low-cristobalite SiO2(101) (single-silanol coverage: 4.9 nm⁻²), band of the Si-O stretch of OH bonded to Hf and Si (mixed with the motion of the slab's own bonds; one mode per cell) at the reacting site after the step O-H* + HfCl4 → O-HfCl3* + HCl, 1.6 nm² per periodic cell by rev-vdW-DF2 (remark: not checked against measurements; the product may have lower forms; less sure, as it couples to atoms that were held) -> infrared intensity (per cell, field normal to the surface) 35 km/mol
bare Si(100), with buckled dimers (p(2×2)), band of the skeletal bend at CH2 bonded to C and N (one mode per cell) at the reacting site after the step Hf(NEtMe)4 → Hf(NEtMe)3* + NEtMe*, 1.2 nm² cell by rev-vdW-DF2 (remark: not checked against measurements; the product may have lower forms) -> infrared intensity (per cell, field normal to the surface) 0.3 km/mol